DFT results

| crystal | symmetry | system | method | remark | result |
|---|---|---|---|---|---|
| vulcanite (CuTe) | Pmmn | two-dimensional crystal, 2-layer-thick film | PBE+D3(BJ) | - | mean nearest-neighbor separation 2.591 Å; thickness between the outermost atoms 10.79 Å; mean interlayer spacing ⟨d⟩ 6.872 Å |
| (10$\bar{1}$0)-oriented NbMo$_2$ surface | P$\bar{3}$m1 | thickness t = 5.3 Å | DFT-PBEsol | doubtful: the cells may differ in a second way, such as a distortion that only some of them made, so their differences needn't come from the stated change | mean nearest-neighbor separation 2.518 Å; slab thickness between the outermost nuclei 3.496 Å; shortest interatomic distance 2.506 Å |
| (001)-oriented monoclinic wolframite ScNbO$_4$ surface | - | thickness t = 10.1 Å | DFT-PBEsol | - | mean nearest-neighbor separation 1.916 Å; slab thickness between the outermost nuclei 9.275 Å; shortest interatomic distance 1.815 Å |
| (010)-oriented PdNiGeSi surface | Pmn2$_1$ | thickness t = 5.7 Å | DFT-PBE | - | mean nearest-neighbor separation 2.378 Å; slab thickness between the outermost nuclei 4.759 Å; shortest interatomic distance 2.303 Å |
| (110)-oriented ordered Hg$_{0.5}$Mg$_{0.5}$S surface | P4/mmm | thickness t = 10.7 Å | DFT-PBEsol | - | mean nearest-neighbor separation 2.612 Å; slab thickness between the outermost nuclei 8.398 Å; shortest interatomic distance 2.502 Å |
| Sn$_3$S$_5$Se | Cm | two-dimensional crystal, 2-layer-thick film | PBE+D3(BJ) | - | mean nearest-neighbor separation 2.595 Å; thickness between the outermost atoms 9.015 Å; mean interlayer spacing ⟨d⟩ 5.870 Å |
| (11$\bar{2}$0)-oriented ordered Ga$_{0.6}$Al$_{0.4}$P surface | R3m | thickness t = 5.8 Å | DFT-PBE | - | mean nearest-neighbor separation 2.358 Å; slab thickness between the outermost nuclei 4.311 Å; shortest interatomic distance 2.339 Å |
| CoSn$_2$ | - | (101)-oriented slab, t ≈ 8 Å, outermost Sn atoms replaced with Si | DFT-PBEsol | - | mean nearest-neighbor separation 2.453 Å; thickness between the outermost atoms 6.037 Å; nearest-neighbour separation between a substitutional atom and the host film 2.321 Å |
| In3GaTeSe3 | Cm | sheet, 2 layers | PBE+D3(BJ) | - | mean nearest-neighbor separation 2.623 Å; thickness between the outermost atoms 13.91 Å; mean interlayer spacing ⟨d⟩ 8.407 Å |
| (101)-oriented tetragonal Fe$_2$B surface | I4/mcm | thickness t = 4.8 Å | DFT-PBEsol | - | mean nearest-neighbor separation 2.049 Å; slab thickness between the outermost nuclei 3.590 Å; shortest interatomic distance 1.987 Å |
| CaGa2As2 | R-3m | (11-20) surface, 4.0 Å film | DFT-PBE | - | mean nearest-neighbor separation 2.536 Å; slab thickness between the outermost nuclei 2.247 Å; shortest interatomic distance 2.440 Å |
| MgCl$_2$ | Pmma | two-dimensional crystal, 3-layer-thick film | r2SCAN+D3(BJ) | - | mean nearest-neighbor separation 2.440 Å; thickness between the outermost atoms 15.70 Å; mean interlayer spacing ⟨d⟩ 6.075 Å |
| WOS | Cmmm | (100) surface, 10.4 Å film | DFT-PBEsol | - | mean nearest-neighbor separation 2.076 Å; slab thickness between the outermost nuclei 9.550 Å; shortest interatomic distance 1.857 Å |
| (11$\bar{2}$0)-oriented delafossite CuInO$_2$ surface | - | thickness t = 5.0 Å | DFT-PBEsol | - | mean nearest-neighbor separation 1.878 Å; slab thickness between the outermost nuclei 3.245 Å; shortest interatomic distance 1.783 Å |
| (010)-oriented ordered In$_{0.5}$Al$_{0.5}$Sb surface | Cm | thickness t = 11.5 Å | DFT-PBE | - | mean nearest-neighbor separation 2.861 Å; slab thickness between the outermost nuclei 9.526 Å; shortest interatomic distance 2.781 Å |
| ordered W$_{0.5}$Mo$_{0.5}$Te$_2$ | Pmmn | two-dimensional crystal, 1 ML | rev-vdW-DF2 | - | mean nearest-neighbor separation 2.730 Å; thickness between the outermost atoms 3.635 Å; lattice parameter a 3.532 Å; unit-cell edge length b 6.119 Å |
| InGa3Se4 | Cm | sheet, 1 layer | r2SCAN+D3(BJ) | - | mean nearest-neighbor separation 2.475 Å; thickness between the outermost atoms 5.045 Å; lattice parameter a 3.812 Å; unit-cell edge length b 6.617 Å |
| (110)-oriented ordered Mg$_{0.6}$Zn$_{0.4}$O surface | I4/mmm | thickness t = 8.6 Å | DFT-PBE | - | mean nearest-neighbor separation 2.121 Å; slab thickness between the outermost nuclei 6.572 Å; shortest interatomic distance 2.094 Å |
| Pb4TeSSe2 | I4/mmm | (100) surface, 12.3 Å film | DFT-PBEsol | - | mean nearest-neighbor separation 2.863 Å; slab thickness between the outermost nuclei 9.919 Å; shortest interatomic distance 2.731 Å |
| (100)-oriented Si$_2$CN$_4$ surface | Aea2 | thickness t = 8.3 Å | DFT-PBE | - | mean nearest-neighbor separation 1.482 Å; slab thickness between the outermost nuclei 6.820 Å; shortest interatomic distance 1.201 Å |
| (11$\bar{2}$0)-oriented TiWC$_2$ surface | R$\bar{3}$m | thickness t = 7.6 Å | DFT (LDA) | - | mean nearest-neighbor separation 2.064 Å; slab thickness between the outermost nuclei 6.128 Å; shortest interatomic distance 1.994 Å |
| Fe | - | (111) film, about 8 Å thick, with Ni for the outermost Fe | DFT-PBE | - | mean nearest-neighbor separation 2.392 Å; thickness between the outermost atoms 7.127 Å; nearest-neighbour separation between a substitutional atom and the host film 2.320 Å |
| Ti5Te4 | I4/m | (001) surface, 5.6 Å film | DFT-PBE | - | mean nearest-neighbor separation 2.717 Å; slab thickness between the outermost nuclei 4.153 Å; shortest interatomic distance 2.690 Å |
| (11$\bar{2}$0)-oriented Al$_2$CTe surface | R3m | thickness t = 12.7 Å | DFT-PBEsol | - | mean nearest-neighbor separation 2.106 Å; slab thickness between the outermost nuclei 12.22 Å; shortest interatomic distance 1.850 Å |
| corundum-type In2O3 | R-3c | (0001) surface, 7.4 Å film | DFT-PBE | - | mean nearest-neighbor separation 2.082 Å; slab thickness between the outermost nuclei 4.955 Å; shortest interatomic distance 2.003 Å |
| MgFe$_2$O$_3$ | - | (001)-oriented slab, t ≈ 13 Å, outermost Fe atoms replaced with Mn | DFT-PBEsol | - | mean nearest-neighbor separation 2.084 Å; thickness between the outermost atoms 10.96 Å; nearest-neighbour separation between a substitutional atom and the host film 2.100 Å |
| (100)-oriented IrCoGeSi surface | P2$_1$ | thickness t = 9.3 Å | DFT-PBE | - | mean nearest-neighbor separation 2.335 Å; slab thickness between the outermost nuclei 8.466 Å; shortest interatomic distance 2.264 Å |
| (110)-oriented NaFeF$_3$ surface | Cmcm | thickness t = 6.0 Å | DFT-PBE | - | mean nearest-neighbor separation 2.033 Å; slab thickness between the outermost nuclei 5.159 Å; shortest interatomic distance 1.904 Å |
| (010)-oriented ScMnNi$_2$P$_2$ surface | Pmc2$_1$ | thickness t = 13.7 Å | DFT-PBEsol | - | mean nearest-neighbor separation 2.317 Å; slab thickness between the outermost nuclei 12.62 Å; shortest interatomic distance 2.178 Å |
| (100)-oriented α-Co$_2$Si surface | - | thickness t = 4.9 Å | DFT-PBE | - | mean nearest-neighbor separation 2.297 Å; slab thickness between the outermost nuclei 3.990 Å; shortest interatomic distance 2.279 Å |
| (100)-oriented ordered Zr$_{0.8}$Ti$_{0.2}$C surface | C2/m | thickness t = 14.2 Å | DFT-PBE | - | mean nearest-neighbor separation 2.212 Å; slab thickness between the outermost nuclei 12.96 Å; shortest interatomic distance 1.995 Å |
| (100)-oriented marcasite RuP$_2$ surface | - | thickness t = 12.8 Å | DFT-PBEsol | - | mean nearest-neighbor separation 2.252 Å; slab thickness between the outermost nuclei 11.80 Å; shortest interatomic distance 2.207 Å |